- Hf3ZrN in C2/m: the RPA on formation and cohesion (on r2SCAN's orbitals) cohesive energy in the random-phase approximation 6.72 eV/atom
- Mn5Ti(PO4)6 in P21: r2SCAN+U density ρ 3.51 g cm⁻³, decomposition energy (negative if stable) 25 meV atom⁻¹
- SnV2O7 in Pa-3, #205: HSE06 hybrid DFT computed E_g 4.28 eV
- LiNi3AlO5 in Cm, #8: HSE06 hybrid DFT computed minimum direct band gap 5.10 eV, density ρ 5.57 g cm⁻³, decomposition energy (negative if stable) 38 meV atom⁻¹
- NiFe2O4 in P4122: r2SCAN+U, by a search for non-collinear orders total magnetic moment allowing for noncollinear order 2.00 μB per formula unit
- CaSbS2Br in C2/m, #12: r2SCAN+rVV10 density ρ 3.82 g cm⁻³, decomposition energy (negative if stable) 8 meV atom⁻¹, atomisation energy per atom 3.87 eV/atom
- Ti2Rh6B in Fm-3m, #225: r2SCAN meta-GGA computed E_g 0.00 eV
- cubic SrSnO3: r2SCAN meta-GGA mass of O2 liberated in step 1 per unit mass of starting material 6.3 %